First-principles data

crystal	method	remark	E_step − E_terrace (adatom at the lower step edge) [eV]
one Mn adatom at the triangular-microfaceted B step of the Cu(111) surface	DFT (PBEsol)	-	-0.757
lone iridium adatom at a B step on Ir(111) whose edge has ruthenium in every second site	r²SCAN+rVV10	the slab's magnetism may be an artefact; the added element's arrangement is assumed	-1.124